Simulation summary

## formation of the SiH₃SiH⁺/H⁻ ion pair in electron collisions with free Si₂H₅ molecules
B2GP-PLYP-D3(BJ)//ωB97X-D3(BJ) results
remark: not checked against measurements
thermochemical threshold at 0 K: 10.65 eV

## the gas-phase dissociative electron attachment e⁻ + LiI → Li + I⁻
r2SCAN-D4//ωB97X-D3(BJ) results
remark: not checked against measurements
thermochemical threshold at 0 K: 0.47 eV

## gas-phase dissociative ionization e⁻ + MoEt → Mo + C2H5⁺ + 2 e⁻
B2GP-PLYP-D3(BJ)//ωB97X-D3(BJ) results
remark: not checked against measurements
thermochemical threshold at 0 K: 10.01 eV

## dissociative electron attachment to gas-phase SiF(OSiH₃) forming SiH₃O⁻ and SiF
B2GP-PLYP-D3(BJ)//ωB97X-D3(BJ) results
remark: not checked against measurements
thermochemical threshold at 0 K: 2.51 eV

## gas-phase dissociative electron attachment e⁻ + Mo(MeCp)(NO) → Mo(MeCp)⁻ + NO
B2GP-PLYP-D3(BJ)//ωB97X-D3(BJ) results
remark: not checked against measurements; a ground state's spin is unsure; spin-contaminated
thermochemical threshold at 0 K: 2.42 eV

## gas-phase ion-pair formation e⁻ + ScCl2(NHMe) → ScCl2⁻ + NHMe⁺ (rearranged) + e⁻
B2GP-PLYP-D3(BJ)//ωB97X-D3(BJ) results
remark: not checked against measurements
thermochemical threshold at 0 K: 8.62 eV

## gas-phase ion-pair formation e⁻ + TiCp2Me → TiCpMe⁺ + Cp⁻ + e⁻
ωB97M-V//ωB97X-D3(BJ) results
remark: not checked against measurements
thermochemical threshold at 0 K: 8.33 eV

## gas-phase dissociative ionization e⁻ + Ta(NtBu)(NEt2) → Ta(NEt2) + NtBu⁺ (rearranged) + 2 e⁻
r2SCAN-D4//ωB97X-D3(BJ) results
remark: not checked against measurements
thermochemical threshold at 0 K: 11.71 eV

## gas-phase dissociative electron attachment e⁻ + Hacnac → CH3NHC(CH)CH3 + CH3CO⁻, parent molecule: 4-methylamino-3-penten-2-one
r2SCAN-D4//ωB97X-D3(BJ) results
remark: not checked against measurements
thermochemical threshold at 0 K: 4.21 eV

## gas-phase dissociative ionization e⁻ + SiMe3(CH2tBu) → SiMe2(CH2tBu)⁺ + CH3 + 2 e⁻
PBE0-D3(BJ)//ωB97X-D3(BJ) results
remark: not checked against measurements
thermochemical threshold at 0 K: 9.64 eV

## gas-phase dissociative electron attachment e⁻ + HfCp2(OH)2 → HfCp(OH)2 + Cp⁻
PBE0-D3(BJ)//ωB97X-D3(BJ) results
remark: not checked against measurements
thermochemical threshold at 0 K: 1.84 eV

## gas-phase ion-pair formation e⁻ + MeOH → CH3⁺ + OH⁻ + e⁻, parent molecule: methanol
PBE0-D3(BJ)//ωB97X-D3(BJ) results
remark: not checked against measurements
thermochemical threshold at 0 K: 12.22 eV

## gas-phase dissociative electron attachment e⁻ + SiMe(vinyl) → Si(vinyl) + CH3⁻
B2GP-PLYP-D3(BJ)//ωB97X-D3(BJ) results
remark: not checked against measurements
thermochemical threshold at 0 K: 3.16 eV

## the gas-phase dissociative ionization e⁻ + TiH3(SH) → TiH2(SH) + H⁺ + 2 e⁻
PBE0-D3(BJ)//ωB97X-D3(BJ) results
remark: not checked against measurements
thermochemical threshold at 0 K: 15.82 eV

## gas-phase dissociative electron attachment e⁻ + SiH3Et → SiH2Et⁻ + H
ωB97M-V//ωB97X-D3(BJ) results
remark: not checked against measurements
thermochemical threshold at 0 K: 2.69 eV

## the gas-phase ion-pair formation e⁻ + Mo(iPrCp)2H2 → Mo(iPrCp)2H⁺ (rearranged) + H⁻ + e⁻
PBE0-D3(BJ)//ωB97X-D3(BJ) results
remark: not checked against measurements; a ground state's spin is unsure
thermochemical threshold at 0 K: 7.89 eV

## gas-phase dissociative ionization e⁻ + AlMe2(OSiH3) → AlMe2⁺ + SiH3O + 2 e⁻
B2GP-PLYP-D3(BJ)//ωB97X-D3(BJ) results
remark: not checked against measurements
thermochemical threshold at 0 K: 12.06 eV

## formation of the SF₄Cl⁺/F⁻ ion pair in electron collisions with free SF₅Cl molecules
ωB97M-V//ωB97X-D3(BJ) results
remark: not checked against measurements
thermochemical threshold at 0 K: 9.88 eV

## gas-phase EI fragmentation pathway HCOOH + e⁻ → HOCH + O⁺ + 2e⁻, parent molecule: formic acid
r2SCAN-D4//ωB97X-D3(BJ) results
thermochemical threshold at 0 K: 21.46 eV

## gas-phase dissociative electron attachment e⁻ + Ir(C5Me5)(cod) → Ir(cod) + C5Me5⁻, cod: 1,5-cyclooctadiene
B2GP-PLYP-D3(BJ)//ωB97X-D3(BJ) results
remark: not checked against measurements
thermochemical threshold at 0 K: 4.15 eV

## the gas-phase dissociative electron attachment e⁻ + disilazane → NSi2H6 + H⁻
r2SCAN-D4//ωB97X-D3(BJ) results
remark: not checked against measurements
thermochemical threshold at 0 K: 3.74 eV

## gas-phase dissociative ionization e⁻ + AlMe(NHMe) → AlMe⁺ + NHMe + 2 e⁻
CCSD(T)//ωB97X-D3(BJ) results
remark: not checked against measurements
thermochemical threshold at 0 K: 10.50 eV

## the gas-phase dissociative ionization e⁻ + GeH(vinyl) → Ge(vinyl) + H⁺ + 2 e⁻
ωB97M-V//ωB97X-D3(BJ) results
remark: not checked against measurements
thermochemical threshold at 0 K: 16.39 eV

## gas-phase dissociative electron attachment e⁻ + MgCp(SH) → MgCp + SH⁻
B2GP-PLYP-D3(BJ)//ωB97X-D3(BJ) results
remark: not checked against measurements
thermochemical threshold at 0 K: 1.42 eV